{"formula": "single Ag atom on freestanding 1T-TiS2 monolayer with one S vacancy in the top S layer", "case": "adsorbed from below", "xc": "r²SCAN+rVV10", "remark": "this method missed its lab check", "out-of-plane position relative to the sheet centre plane [Å]": -2.93}
{"formula": "one Sb atom on free-standing monolayer 1T-HfS2 with one S vacancy in the upper face", "case": "where it lands from above", "xc": "r²SCAN+rVV10", "remark": "this method missed its lab check", "out-of-plane position relative to the sheet centre plane [Å]": 2.06}
{"formula": "Nb single atom + V_S(top) in free-standing GaS monolayer", "case": "transition state for permeation through the layer", "xc": "r²SCAN+rVV10", "out-of-plane position relative to the sheet centre plane [Å]": -1.49, "Bader charge on the Nb atom [e]": 1.17, "Hirshfeld spin moment of Nb [μB]": 0.56, "total magnetic moment [μB]": 1, "r_min(Nb–S) [Å]": 2.29, "r_min(Nb–Ga) [Å]": 2.37}
{"formula": "one Pd atom on free-standing monolayer 1H-WSe2 with one Se vacancy in the upper face", "case": "where it lands from below", "xc": "r²SCAN+rVV10", "remark": "this method missed its lab check", "out-of-plane position relative to the sheet centre plane [Å]": -2.96}
{"formula": "Al single atom + V_Se(top) in free-standing InSe monolayer", "case": "transition state for permeation through the layer", "xc": "r²SCAN+rVV10", "out-of-plane position relative to the sheet centre plane [Å]": -1.74, "Bader charge on the Al atom [e]": 1.30, "Hirshfeld spin moment of Al [μB]": 0.02, "total magnetic moment [μB]": 1, "r_min(Al–Se) [Å]": 2.38, "r_min(Al–In) [Å]": 2.73}
{"formula": "single Zr atom on S-deficient freestanding monolayer 1H-MoS2, two neighbouring S atoms removed from the top surface", "case": "adsorbed from below", "xc": "r²SCAN+rVV10", "remark": "this method missed its lab check", "out-of-plane position relative to the sheet centre plane [Å]": -3.18}
{"formula": "one Ir atom on free-standing monolayer 1H-WSe2 with a vacancy of one W and three of its Se neighbours (cut from the upper face)", "case": "at the transition state for passing through", "xc": "r²SCAN+rVV10", "out-of-plane position relative to the sheet centre plane [Å]": -0.27, "Bader charge on the Ir atom [e]": -0.35, "Hirshfeld spin moment of Ir [μB]": 0.12, "total magnetic moment [μB]": 1, "r_min(Ir–Se) [Å]": 2.41, "r_min(Ir–W) [Å]": 3.09}
{"formula": "single Au atom on Se-deficient freestanding monolayer 1H-WSe2, two neighbouring Se atoms removed from the top surface", "case": "transition state for permeation through the layer", "xc": "r²SCAN+rVV10", "out-of-plane position relative to the sheet centre plane [Å]": -1.81, "Bader charge on the Au atom [e]": -0.26, "Hirshfeld spin moment of Au [μB]": 0.07, "total magnetic moment [μB]": 1, "r_min(Au–Se) [Å]": 2.33, "r_min(Au–W) [Å]": 2.64}
{"formula": "Fe adatom on free-standing O-doped 1H-MoSe2 monolayer (one upper-face Se replaced by O)", "case": "adatom arriving from the upper side, at its relaxed position", "xc": "r²SCAN+rVV10", "remark": "this method missed its lab check", "out-of-plane position relative to the sheet centre plane [Å]": 2.63}
{"formula": "one Sb atom on free-standing monolayer h-BN with a Stone-Wales defect", "case": "where it lands from above", "xc": "r²SCAN+rVV10", "remark": "this method missed its lab check; the atom heals the defect", "out-of-plane position relative to the sheet centre plane [Å]": 2.50}
{"formula": "K adatom on free-standing O-doped 1H-MoS2 monolayer (one upper-face S replaced by O)", "case": "transition state for permeation through the layer", "xc": "r²SCAN+rVV10", "out-of-plane position relative to the sheet centre plane [Å]": -0.23, "Bader charge on the K atom [e]": 0.64, "Hirshfeld spin moment of K [μB]": 0.04, "total magnetic moment [μB]": 1, "r_min(K–O) [Å]": 2.23, "r_min(K–Mo) [Å]": 2.30}
{"formula": "one Pt atom on free-standing monolayer 1H-WSe2 with one Se vacancy in the upper face", "case": "where it lands from above", "xc": "r²SCAN+rVV10", "remark": "this method missed its lab check", "out-of-plane position relative to the sheet centre plane [Å]": 1.74}
{"formula": "In adatom on free-standing single-layer hexagonal BN with an SW defect", "case": "adatom arriving from the upper side, at its relaxed position", "xc": "r²SCAN+rVV10", "remark": "this method missed its lab check; the atom heals the defect", "out-of-plane position relative to the sheet centre plane [Å]": 3.00}
{"formula": "single Pt atom on freestanding 1T-HfS2 monolayer with one S vacancy in the top S layer", "case": "transition state for permeation through the layer", "xc": "r²SCAN+rVV10", "out-of-plane position relative to the sheet centre plane [Å]": 0.09, "Bader charge on the Pt atom [e]": -0.97, "Hirshfeld spin moment of Pt [μB]": 0.00, "total magnetic moment [μB]": 0, "r_min(Pt–Hf) [Å]": 2.46, "deformation energy of the sheet [eV]": 1.34}
{"formula": "one platinum atom on an unsupported 1H-phase TaS2 monolayer with one sulfur vacancy on the upper side", "case": "transition state for permeation through the layer", "xc": "rev-vdW-DF2", "out-of-plane position relative to the sheet centre plane [Å]": 0.19, "Bader charge on the Pt atom [e]": -0.36, "Hirshfeld spin moment of Pt [μB]": 0.00, "total magnetic moment [μB]": 0, "r_min(Pt–S) [Å]": 2.31, "r_min(Pt–Ta) [Å]": 2.64}
{"formula": "single Cr atom on Se-deficient freestanding monolayer 1H-WSe2, two neighbouring Se atoms removed from the top surface", "case": "transition state for permeation through the layer", "xc": "r²SCAN+rVV10", "out-of-plane position relative to the sheet centre plane [Å]": -1.95, "Bader charge on the Cr atom [e]": 0.88, "Hirshfeld spin moment of Cr [μB]": 2.62, "total magnetic moment [μB]": 2, "r_min(Cr–Se) [Å]": 2.25, "r_min(Cr–W) [Å]": 2.32}